{"formula": "CoAuC2Se2", "sg": "Pc", "case": "(010) surface, 5.6 Å film", "xc": "DFT (PBE)", "surface energy [J/m2]": 0.07}
{"formula": "trigonal C2 Si1 Ti1", "sg": "P3m1", "case": "(11-20) face, 6.5 Å thick film", "xc": "HSE06 hybrid DFT", "calculated band gap [eV]": 1.67}
{"formula": "MnSb", "sg": "P63/mmc", "case": "(11-20) surface, 8.0 Å film", "xc": "DFT (PBE)", "remark": "doubtful: it includes the strain energy of another functional's geometry", "surface energy [J/m2]": 0.86}
{"formula": "monoclinic Mg1 Mn1 O2", "sg": "C2/m", "xc": "DFT (PBEsol)", "largest spin moment on one atom [μB]": 4.358}
{"formula": "L12 Au3Ni", "case": "(111) face, 4.6 Å thick film", "xc": "DFT (PBEsol)", "remark": "doubtful", "density of states within about 0.2 eV of the Fermi level [states/eV per atom]": 1.101}
{"formula": "monoclinic ordered Cd0.5Zn0.5Br2", "sg": "C2/m", "xc": "PET-OMAD-S+D3(BJ) (machine-learned potential)", "formation energy [eV/atom]": -1.05}
{"formula": "thortveitite-type In2Ge2O7", "case": "(110) face, 16.0 Å thick film", "xc": "DFT (PBE)", "electron affinity [eV]": 5.88}
{"formula": "O2 Sn1", "case": "thin film exposing the (100) face, thickness of about 12 Å, with substitution of the outermost O by S", "xc": "DFT (PBEsol)", "calculated band gap [eV]": 0.00}